| formula | symmetry | system | method | result |
|---|---|---|---|---|
| Sr2Pt4SnGeSi2 | P-4m2 | 1 + 1 superlattice | DFT-HSE06 | calculated E_gap 0.00 eV |
| orthorhombic Ni3Pd3Sn2 | Pmm2, No. 25 | m/n superlattice, m = 1, n = 1 | DFT-PBEsol | mean atomic volume 14.2 Å³ per atom |